Calculations on the reaction O-H* + O-ZrCl3* → (O)2ZrCl2* + HCl (later ligand exchange; following O-H* + ZrCl4 → O-ZrCl3* + HCl; the grafted Zr is bonded to one O and two OH of the surface) on hydroxyl-covered (0001) face of hexagonal La2O3 with an areal density of 10.0 OH nm⁻² (surface cell area 1.20 nm²) with RPBE//r2SCAN+rVV10 (remark: r2SCAN+rVV10 missed its lab check on barriers; a lower path may exist; may be largely strain; other bonds change too; the path ends above the lowest product, and the step's own rise may be far lower) yield an overall activation energy, largest rise from any state to a later one, with desorption included of 1.61 eV.
With PBEsol on r2SCAN+rVV10 geometries, we obtain for a slab model of the orthorhombic Pca21 Hf0.5Zr0.5O2 (111) surface (free-standing, 6 cation layers) (polar axis c, Hf and Zr in alternate planes, with 1 × (OH⁻ added on the positive face and H⁺ added on the negative face), doped with 2 N for O and 1 O vacancy per 45 Å² cell, dopants in the outermost cation layer at the polarization's positive face) (remark: not checked against measurements; includes a lasting rearrangement of the host; sensitive to the arrangement of H) an E_vac offset change vs. undoped film (P+ face minus P− face) of -0.29 eV.
With transition-state theory on r2SCAN+rVV10 with RPBE's prefactor, we obtain for a single Os adatom on Fe(100) (remark: this method missed its lab check on barriers; the prefactor is assumed, and may be tenfold off) an adatom-surface atom exchange rate per path at 25 °C of 0.0019 s⁻¹, an adatom-surface atom exchange rate per path at 100 °C of 2.2 s⁻¹, an adatom-surface atom exchange rate per path at 250 °C of 6500 s⁻¹ and an adatom-surface atom exchange rate per path at 400 °C of 550000 s⁻¹.
With r2SCAN, we obtain for Mn substituting for Ti at the coincidence interface of C54 TiSi2(001) with Ta-terminated WC-type TaN(0001) (one solute atom per 1.38 nm², matched at 7:19 surface cells, rotated by 4.2°, TaN strained by -1.2% and -1.8%, with a the shortest axis and c the longest) (remark: this method missed its lab check; an idealized interface, with no sites tried inside the TaN; the host has moments that may be an artifact; the conductor would break within itself first) a Rice-Wang change in work of separation per solute atom, solute on the TaN fracture surface (negative if embrittling) of 0.51 eV and a change in work of separation per unit area, solute on the TaN fracture surface of 0.06 J m-2.
With r2SCAN, we obtain for Cl substituting for Co at the coincidence interface of B20 CoSi(001) with TiN(001) (one solute per 0.77 nm² of interface, lattice-matched at 4:9 surface cells with a 0° twist, mismatch strain of -2.4% and -2.4% taken up by TiN) (remark: this method missed its lab check; an idealized interface, with no sites tried inside the TiN; r2SCAN probably overstates its magnetism; the host has moments that may be an artifact; the interface was relaxed in a higher electronic state) a Rice-Wang change in work of separation per solute atom, solute on the TiN fracture surface (negative if embrittling) of -4.06 eV and a change in work of separation per unit area, solute on the TiN fracture surface of -0.85 J m-2.
Calculations on CH3CH2OH* → CH2CH2OH* + H* on Ir(111) precovered with 7.8 CO/nm² (1.03 nm² surface supercell) with rev-vdW-DF2 (remark: not checked against measurements; the layer rearranges into a higher form than its reference, and a lower one may exist) yield a ΔE_r (each adsorbed species calculated separately) of 0.37 eV.
Calculations on AlN, layered hexagonal, buckling suppressed by constraint, cation-site dopants Zn (16.7%) and Ti (16.7%) (lattice-matched in plane to wurtzite (0001), biaxially strained by +1%, one SQS supercell (Al32Zn8Ti8N48)) with r2SCAN+rVV10 yield a mean Bader charge on Al atoms of 2.52 e, a mean Bader charge on Zn atoms of 1.14 e, a mean Bader charge on Ti atoms of 2.04 e and a mean Bader charge on N atoms of -2.21 e.
Calculations on an ordered monolayer of the thiol C6HF5S (R-SH → RS* + ½ H2, R = pentafluorophenyl) on bare Al(111) substrate with rev-vdW-DF2 (remark: this kind of calculation missed its lab check) yield a surface coverage that minimizes the energy per molecule (out of 2.9, 3.63 and 4.15) of 2.90 molecules/nm².
Calculations on an O atom (bonded to 3 In and 1 Zn; to 1 In and 2 Zn without the defect; 2.68 Å from the defect) at an O vacancy with one H 3.7 Å away (charge -1; as H on metal; the missing O was bonded to 1 In and 2 Zn; the metals nearest to the vacant site are Zn at 1.7 Å, In at 1.8 Å, Zn at 1.8 Å, Zn at 3.0 Å and In at 3.4 Å) in indium zinc oxide (amorphous, 2 In per 1 Zn) with HSE06 on r2SCAN geometries (remark: such values missed their lab check; a learned potential made the glass; it may ionize in a larger cell; metals trap two of the electrons, and in HSE06 such forms are almost never as stable as charge +1; the sign means little, as η is near 1) yield a nuclear quadrupole coupling constant C_Q of ¹⁷O of 1.93 MHz.
With ωB97M-V/C-PCM//B3LYP-D4, we obtain for HF-induced Ge-Ge bond breaking in Ge(GeH3)(OH)2-GeH3 (a germanium cluster model) in water (no further explicit waters, etchant at 1 mol/L, an alternative to the lowest path found, dissociative path) (remark: this method missed its lab check; ωB97M-V's barriers for Ge and SiGe are far above those from measured etch rates) a largest free energy barrier at 25 °C measured from the reactants or any preceding minimum of 206.0 kJ/mol.
Calculations on Co on Ti's site in anatase TiO2 (I41/amd) (net spin 3 μB at charge +2 and 2 μB at charge +1, in a metastable form at charge +1) with HISS (remark: the same atoms are lower as another defect; the spin is unsure; the carrier changes its orbital on the way; such barriers missed their lab check, and real ones can be far lower) yield an electron capture barrier E_b (classical, CCD, initial charge state q = +2) of 1.47 eV and a ΔE_b for e⁻ capture (Marcus), initial charge state +2 of 1.71 eV.
Calculations on Pt replacing vanadium (Pt_V) in VN (vanadium(III) nitride) (P-6m2) with r2SCAN (remark: not checked against measurements) yield a dissolution energy of Pt with elemental bulk Pt and V as reference states of 6.39 eV.
Calculations on Li replacing Ga paired with Li replacing Ga (Li_Ga–Li_Ga) in beta-gallium sesquioxide (C2/m) (charge -1, spin 1/2, on the Ga site with 4 O at a mean 1.84 Å and the Ga site with 4 O at a mean 1.84 Å, about C2 symmetry, nucleus: Li with 4 O at 1.87 to 2.10 Å, part of the defect, 1.91 Å from the atom with the most spin, mean of 2 alike) with PBEsol on HSE06 geometries yield an a_iso(⁷Li) of -2.00 MHz, an anisotropic ⁷Li hyperfine constant b (A∥ = a + 2b) of 1.82 MHz and a spin density integrated over the atom's Voronoi cell of -0.001 electrons.
With r2SCAN, we obtain for C_N in the TiN(001)/m-HfO2(010)/TiN(001) stack with 7.5 excess O per nm² (electrode surface layer at interface 1, local coordination 5×Ti, areal concentration 9.4×10¹³ cm⁻²) (remark: one site in one model; only its sign was checked against measurements) a shift in electron barrier height (positive if the EWF increases) of 0.05 eV.
Calculations on a substitutional Ta impurity (Ta_Ge) in diamond-cubic germanium with r2SCAN with HSE06 band edges (remark: an unsure finite-size correction; spin-orbit coupling matters here, and is left out; less sure for a partly filled d or f shell; this method missed its lab check) yield a (−/0) acceptor level above the valence band of 0.31 eV and a (−/0) acceptor level below the conduction band of 0.45 eV.
Calculations on the gas-phase reaction Mo(cyclo[CH2CHCHCHCHCHCH])(CO)2 + Si(NH2)(OSiH3)3 → MoH(NHSi(OSiH3)3)(cyclo[CH2CHCHCHCHCHCH])(CO)2 (second reactant: a molecular model of an amino group on oxide; surface modeled: silicon oxynitride) with ωB97X-D3(BJ) (remark: a species has a lower, rearranged form; the path may end in a higher isomer of the product) yield a charge on the molybdenum centre in the product by Hirshfeld partitioning of 0.40 e.